Crystal & Symmetry & Method & Density [g/cm³] & Energy above competing phases [meV/atom] & Cohesive energy [eV/atom] \\
\hline
Ca2AcPBr4 & P3m1 & DFT (r2SCAN) & 4.01 & 44 & 4.18 \\